Calculated properties

formula & case & method & remark & QCC C_Q for Zn-67 [MHz] \\
\hline
low-density non-crystalline InGaZnO$_{4}$ (mass density 4.75 g/cm³) & Zn atom (bonded to 4 O at 1.92 to 2.02 Å), pristine structure from quench run 5 & r2SCAN with semicore states & such values missed their lab check; a learned potential made the glass & 5.6 \\